First-principles data

formula; system; functional; remark; Franck–Condon level for +1 → 0 above the valence band top of 4H-SiC [eV]; lattice relaxation energy following the vertical +1 → 0 transition [eV]; Franck–Condon level for 0 → +1 above the valence band top of 4H-SiC [eV]; lattice relaxation energy following the vertical 0 → +1 transition [eV]; mass-weighted displacement ΔQ between charge states +1 and 0 [amu^½ Å]
interstitial C close to the interfaces between SiO2 and both polar basal faces of 4H-SiC (model 3); 3.6 Å into the 4H-SiC from interface 2, the C face, (000-1), of 4H-SiC against SiO2, bonded to 1 C + 3 Si at charge +2, bonded to 1 C + 3 Si at charge -2; HSE06; "one site in one model; this method missed its lab check; includes rebonding"; 2.22; 0.71; 0.71; 0.80; 3.0